r²SCAN + spin-orbit coupling gives Ba$_4$Zr$_3$TiO$_{12}$ [#123] a valence-band spin splitting of 0.00 meV, a valence-band spin-splitting strength α$_v$ of 0.00 eV Å, a conduction band spin-splitting energy of 0.00 meV and a conduction-band spin-splitting constant α of 0.00 eV Å.
r²SCAN + spin-orbit coupling predicts that La$_4$N$_2$Te$_2$S [#12] has a valence-band spin splitting of 0.00 meV, a valence-band spin-splitting strength α$_v$ of 0.00 eV Å, a conduction band spin-splitting energy of 0.00 meV and a conduction-band spin-splitting constant α of 0.00 eV Å.
r²SCAN + spin-orbit coupling predicts that C$_{10}$H$_{10}$F$_2$N$_2$O$_4$ [#4] has a valence-band spin splitting of 1 meV and a conduction band spin-splitting energy of 0.00 meV.
r²SCAN + spin-orbit coupling predicts that FrTaBr6 [C2/c] has a valence-band spin splitting of 0.00 meV, a valence-band spin-splitting strength α$_v$ of 0.00 eV Å, a conduction band spin-splitting energy of 0.00 meV and a conduction-band spin-splitting constant α of 0.00 eV Å.
r²SCAN + spin-orbit coupling predicts that NbRuCuSn [#216] has a valence-band spin splitting of 0.00 meV, a conduction band spin-splitting energy of 0.00 meV and a conduction-band spin-splitting constant α of 0.06 eV Å.
r²SCAN + spin-orbit coupling gives MgSe2 [R-3m] a valence-band spin splitting of 0.00 meV, a valence-band spin-splitting strength α$_v$ of 0.00 eV Å, a conduction band spin-splitting energy of 0.00 meV and a conduction-band spin-splitting constant α of 0.00 eV Å.
r²SCAN + spin-orbit coupling gives C4H10N4O6 [P21/c] a valence-band spin splitting of 0.00 meV, a valence-band spin-splitting strength α$_v$ of 0.00 eV Å, a conduction band spin-splitting energy of 0.00 meV and a conduction-band spin-splitting constant α of 0.00 eV Å.
r²SCAN + spin-orbit coupling predicts that Cu$_2$GeSe$_3$ [#36] has a valence-band spin splitting of 38 meV, a valence-band spin-splitting strength α$_v$ of 1.4 eV Å, a conduction band spin-splitting energy of 22 meV and a conduction-band spin-splitting constant α of 1.1 eV Å.
r²SCAN + spin-orbit coupling predicts that Rb3Nb6SBr17 [C2/c] has a valence-band spin splitting of 0.00 meV, a valence-band spin-splitting strength α$_v$ of 0.00 eV Å, a conduction band spin-splitting energy of 0.00 meV and a conduction-band spin-splitting constant α of 0.00 eV Å.
r²SCAN + spin-orbit coupling gives C$_{12}$H$_{17}$NO$_3$ [#2] a valence-band spin splitting of 0.00 meV, a valence-band spin-splitting strength α$_v$ of 0.00 eV Å, a conduction band spin-splitting energy of 0.00 meV and a conduction-band spin-splitting constant α of 0.00 eV Å.
r²SCAN + spin-orbit coupling gives Cs$_3$Sr$_2$CaF$_9$ [#164] a valence-band spin splitting of 0.00 meV, a valence-band spin-splitting strength α$_v$ of 0.00 eV Å, a conduction band spin-splitting energy of 0.00 meV and a conduction-band spin-splitting constant α of 0.00 eV Å.
r²SCAN + spin-orbit coupling predicts that Li$_2$PtF$_6$ [#136] has a valence-band spin splitting of 0.00 meV, a valence-band spin-splitting strength α$_v$ of 0.00 eV Å, a conduction band spin-splitting energy of 0.00 meV and a conduction-band spin-splitting constant α of 0.00 eV Å.
r²SCAN + spin-orbit coupling gives TlCu$_2$AsCl$_6$ [#148] a valence-band spin splitting of 0.00 meV, a valence-band spin-splitting strength α$_v$ of 0.00 eV Å, a conduction band spin-splitting energy of 0.00 meV and a conduction-band spin-splitting constant α of 0.00 eV Å.
r²SCAN + spin-orbit coupling gives Ba$_3$SbP [#14] a valence-band spin splitting of 0.00 meV, a valence-band spin-splitting strength α$_v$ of 0.00 eV Å, a conduction band spin-splitting energy of 0.00 meV and a conduction-band spin-splitting constant α of 0.00 eV Å.
r²SCAN + spin-orbit coupling gives Rb$_3$K$_2$CuAs$_2$ [#166] a valence-band spin splitting of 0.00 meV, a valence-band spin-splitting strength α$_v$ of 0.00 eV Å, a conduction band spin-splitting energy of 0.00 meV and a conduction-band spin-splitting constant α of 0.00 eV Å.
r²SCAN + spin-orbit coupling gives LiAc$_2$HS$_3$ [#71] a valence-band spin splitting of 0.00 meV, a valence-band spin-splitting strength α$_v$ of 0.00 eV Å, a conduction band spin-splitting energy of 0.00 meV and a conduction-band spin-splitting constant α of 0.00 eV Å.
r²SCAN + spin-orbit coupling gives simmonsite Na$_2$LiAlF$_6$ a valence-band spin splitting of 0.00 meV, a valence-band spin-splitting strength α$_v$ of 0.00 eV Å, a conduction band spin-splitting energy of 0.00 meV and a conduction-band spin-splitting constant α of 0.00 eV Å.
r²SCAN + spin-orbit coupling predicts that C$_8$H$_{12}$CdN$_{10}$O$_2$ [#9] has a valence-band spin splitting of 0.00 meV and a conduction band spin-splitting energy of 0.00 meV.
r²SCAN + spin-orbit coupling gives CaCr$_2$O$_7$ [#4] a valence-band spin splitting of 0.00 meV and a conduction band spin-splitting energy of 7 meV.
r²SCAN + spin-orbit coupling predicts that C$_{15}$H$_{17}$NO$_2$ [#2] has a valence-band spin splitting of 0.00 meV, a valence-band spin-splitting strength α$_v$ of 0.00 eV Å, a conduction band spin-splitting energy of 0.00 meV and a conduction-band spin-splitting constant α of 0.00 eV Å.
r²SCAN + spin-orbit coupling predicts that CsNa$_4$Br$_5$ [#12] has a valence-band spin splitting of 0.00 meV, a valence-band spin-splitting strength α$_v$ of 0.00 eV Å, a conduction band spin-splitting energy of 0.00 meV and a conduction-band spin-splitting constant α of 0.00 eV Å.
r²SCAN + spin-orbit coupling predicts that SrAg2SiSe3S [P1] has a valence-band spin splitting of 0.00 meV, a conduction band spin-splitting energy of 0.00 meV and a conduction-band spin-splitting constant α of 0.08 eV Å.
r²SCAN + spin-orbit coupling gives Sn$_4$SF$_6$ [#36] a valence-band spin splitting of 0.00 meV, a conduction band spin-splitting energy of 100 meV and a conduction-band spin-splitting constant α of 0.72 eV Å.
r²SCAN + spin-orbit coupling predicts that RbBa2P5O15 [Pc] has a valence-band spin splitting of 0.00 meV and a conduction band spin-splitting energy of 0.00 meV.